WV2BaO6 (Amm2, No. 38) by r²SCAN → static permittivity ε_s in the screened Coulomb potential of a point charge 11.8
CuAgLu2S4 (P3m1, No. 156) by r²SCAN → static permittivity ε_s in the screened Coulomb potential of a point charge 13.7
Ge3TeSe2 (P3m1) by r2SCAN+rVV10 → static permittivity ε_s in the screened Coulomb potential of a point charge 71.6
CaY2ZrS6 (C2/m) by r2SCAN+rVV10 → static permittivity ε_s in the screened Coulomb potential of a point charge 14.6
MgLuCaLiS4 (P2/m, No. 10) by GGA-PBEsol → static permittivity ε_s in the screened Coulomb potential of a point charge 16.0
rhombohedral GeSe by r2SCAN+rVV10 → static permittivity ε_s in the screened Coulomb potential of a point charge 56.8
ZnAlSbTe (Pmn21) by r²SCAN → static permittivity ε_s in the screened Coulomb potential of a point charge 11.2